[DFT-HSE06] ScAlRh2 [Fm-3m]: theoretical energy gap = 0.00 eV
[AM05] MgCdZnS3 [P1], lattice parameters set to MgCdZnSe3 values: theoretical energy gap = 1.77 eV
[DFT-r2SCAN] ordered MgTe0.2Se0.8 [Immm]: theoretical energy gap = 1.52 eV
[SCAN+rVV10] Fr2CuAgTiS4 [C222], +2% uniaxial strain along [010], other dimensions held: theoretical energy gap = 1.74 eV
[WC] MnNi2SnN [P4/mmm]: theoretical energy gap = 0.00 eV
[DFT-PBEsol] NaCdP [F-43m] (remark: doubtful: the gap is so narrow that the bands may be crossed or inverted): theoretical energy gap = 0.11 eV
[DFT-r2SCAN] Cu2SiS2Se [Imm2]: theoretical energy gap = 0.51 eV
[evGW0@PBEsol] B2AsSb [P-4m2], sheared by +4.5% between the [100] and [001] axes: theoretical energy gap = 1.15 eV
[LDA (VWN)] HfSnS4 [P-3m1]: theoretical energy gap = 0.87 eV
[DFT-HSE06] HfPtPdCu [I-4m2], +2.4% biaxial strain in the (001) plane: theoretical energy gap = 0.00 eV
[DFT-HSE06] GaAl3N3Sb [Amm2]: theoretical energy gap = 0.00 eV
[DFT-HSE06] Sc2InAlN4 [P2/m]: theoretical energy gap = 2.60 eV